Computed values

MACE-MPA-0 (machine-learned potential) predicts that Zr2Si3C5 (R3m) has a volume per atom of 13.0 A^3/atom.
PET-OMAD-S+D3(BJ) (machine-learned potential) predicts that ordered Sn$_{1.5}$Ge$_{1.5}$N$_4$ (P$\bar{6}$, #174) has a volume per atom of 13.7 A^3/atom.